HSE06 on r2SCAN geometries predicts that an O atom (bonded to 1 In, 2 Ga and 1 Zn; 3.82 Å from the defect) at interstitial H (charge +1; as a hydroxyl; nearest metals Zn at 2.4 Å, Zn at 2.5 Å, In at 2.6 Å, In at 2.8 Å and Ga at 3.3 Å) in a-InGaZnO4 (cooling rate 3 K/ps) (remark: such values missed their lab check; a learned potential made the glass) has an oxygen-17 quadrupolar coupling C_Q of -2.96 MHz.